Computed values

- 4H-SiC, C–Mg defect pair (C_i–Mg_Si), quasi-cubic Si site, spin moment 1 μB in charge state -1 and 0 μB in charge state -2: DFT (r2SCAN) (remark: such values missed their lab check) luminescence band width at 0 K for capture of a hole by the defect with charge -2 0.44 eV